Relaxed structures from a DFT study of the reaction MoO2Br2* → MoOBr2* + O* on Si-terminated Mo3Si(110) precovered with 7.4 Br per nm²

They can include metastable forms and reference structures, such as a clean host or a free molecule. Learned potentials proposed many of the starting structures, and made any amorphous part.

A slab (Br10Mo48Si24), relaxed in rev-vdW-DF2 with the first 32 atoms held:
82
Lattice="11.9807 0 0 -3.9936 11.2955 0 0 0 22.5" pbc="T T F"
Si 5.99 0 6
Si 9.984 1.412 6
Si 1.997 2.824 6
Si 5.99 4.236 6
Si -1.997 5.648 6
Si 1.997 7.06 6
Si 5.99 8.472 6
Si -1.997 9.884 6
Mo 0.499 0.706 6.865
Mo 3.494 0.706 6.865
Mo -0.499 3.53 6.865
Mo 8.486 3.53 6.865
Mo 4.493 6.354 6.865
Mo 7.488 6.354 6.865
Mo 0.499 9.178 6.865
Mo 3.494 9.178 6.865
Mo 7.987 0.706 7.729
Mo 5.99 2.118 7.729
Mo 3.994 3.53 7.729
Mo 1.997 4.942 7.729
Mo 0 6.354 7.729
Mo -1.997 7.766 7.729
Mo 7.987 9.178 7.729
Mo 5.99 10.589 7.729
Mo 1.498 2.118 8.594
Mo 10.483 2.118 8.594
Mo 6.489 4.942 8.594
Mo 9.485 4.942 8.594
Mo 2.496 7.766 8.594
Mo 5.491 7.766 8.594
Mo -1.498 10.589 8.594
Mo 1.498 10.589 8.594
Si 0 0.008 9.434
Si 3.995 1.409 9.431
Si 8.003 2.818 9.412
Si -0.02 4.243 9.443
Si 3.986 5.636 9.442
Si -0.003 8.456 9.404
Si 4.014 9.895 9.437
Si 7.985 7.079 9.472
Mo 6.568 0.783 10.315
Mo 5.443 3.46 10.296
Mo 2.524 3.581 10.34
Mo 1.426 6.264 10.321
Mo 9.429 0.637 10.365
Mo -1.467 6.455 10.363
Mo -2.544 9.101 10.361
Mo 6.553 9.259 10.355
Mo 1.988 0.708 11.137
Mo 9.988 3.508 11.134
Mo 7.984 4.953 11.081
Mo 3.951 7.745 11.115
Mo 1.992 9.18 11.081
Mo -0.013 10.592 11.076
Mo 0.015 2.117 11.161
Mo 5.991 6.328 11.169
Mo 4.391 2.05 12.037
Mo 7.639 2.301 12.049
Mo -0.341 8.002 12.05
Mo 3.528 4.971 12.082
Mo 7.608 10.72 12.106
Mo 0.414 4.742 12.158
Mo 8.395 7.752 12.219
Mo 4.304 10.421 12.173
Si 10.008 5.568 12.645
Si 5.845 8.442 12.609
Si 1.991 11.282 12.634
Si 5.938 4.194 12.706
Si 2.017 6.97 12.692
Si 9.989 1.41 12.813
Si -1.891 9.925 12.817
Si 2.059 2.819 12.899
Br 7.244 9.217 14.341
Br 4.956 0.878 14.485
Br 7.286 3.345 14.537
Br 0.853 8.056 14.488
Br 9.022 6.448 14.563
Br -0.024 4.79 14.652
Br 4.035 10.188 14.723
Br 10.404 1.57 15.052
Br -1.774 10.168 15.125
Br 2.086 2.412 15.161
